Compound; Symmetry; Case; Functional; Remark; Result
Ca2MnPd9; P4/mmm; -; TM; -; "electronic density of states near the Fermi level (within about 0.4 eV) 0.814 states/eV per atom; spin polarization near E_F -4.05 %; largest atomic spin magnetic moment 3.943 μB"
Li2AuGe; No. 216; -; r2SCAN+rVV10; -; electronic density of states near the Fermi level (within about 0.4 eV) 0.237 states/eV per atom
Hf5TiN6; No. 10; neutral titanium-on-hafnium antisite (site 3 of 3), simulation box of 24 atoms; mBEEF; -; electronic density of states near the Fermi level (within about 0.4 eV) 0.345 states/eV per atom
Sc2Ge3Te6; No. 8; arsenic atom occupying a tellurium lattice site (site 3 of 6), substituted fraction x = 1/18; LDA; -; electronic density of states near the Fermi level (within about 0.4 eV) 0.190 states/eV per atom
PtAuPdCu3; No. 139; -; LDA; -; electronic density of states near the Fermi level (within about 0.4 eV) 0.476 states/eV per atom
VW4CN4; No. 156; neutral missing tungsten atom (site 4 of 4), simulation box of 40 atoms; HSE; -; electronic density of states near the Fermi level (within about 0.4 eV) 0.268 states/eV per atom
W3B; No. 63; neutral hydrogen interstitial, simulation box of 24 atoms; r²SCAN; -; electronic density of states near the Fermi level (within about 0.4 eV) 0.464 states/eV per atom
AuCu3; P63/mmc; Co substituting for Cu, 1 in 18; GGA-PBEsol; doubtful; "electronic density of states near the Fermi level (within about 0.4 eV) 0.441 states/eV per atom; total spin magnetic moment of the cell 1.139 μB"
ZrPdAg; P4/nmm; Nb substituting for Zr, 1 in 8; HSE; -; electronic density of states near the Fermi level (within about 0.4 eV) 0.375 states/eV per atom
BaPt3; No. 12; calcium atom occupying a barium lattice site (20-fold site), substituted fraction x = 1/9; HSE12s; -; electronic density of states near the Fermi level (within about 0.4 eV) 0.445 states/eV per atom
Ti2Pt3Zn2; No. 166; gallium atom occupying a zinc lattice site, substituted fraction x = 1/8; mBEEF; -; electronic density of states near the Fermi level (within about 0.4 eV) 0.522 states/eV per atom
IrPdNi2Si2; P4mm; neutral Pd-on-Si antisite (next to 1 Ir, 4 Ni and 4 Pd), 24-atom cell; r²SCAN; -; electronic density of states near the Fermi level (within about 0.4 eV) 0.635 states/eV per atom